* Si(100)-(2×1):F with one F per dimer atom, etch step (*Si)CF3 + HF(g) → *SiF + CHF3(g) (HF breaking the last C-Si back bond; once the site has reacted with 2 F2; C in place of the reacting Si atom), A_cell = 1.18 nm²: transition-state theory on RPBE//r2SCAN+rVV10 (remark: r2SCAN+rVV10 missed its lab check on barriers) base-10 logarithm of the reaction rate in s⁻¹ per unoccupied site, starting from the gaseous reactant at 1 Torr and 25 °C -28.8, base-10 logarithm of the reaction rate in s⁻¹ per unoccupied site, starting from the gaseous reactant at 1 Torr and 250 °C -15.0, base-10 logarithm of the reaction rate in s⁻¹ per unoccupied site, starting from the gaseous reactant at 1 Torr and 600 °C -7.6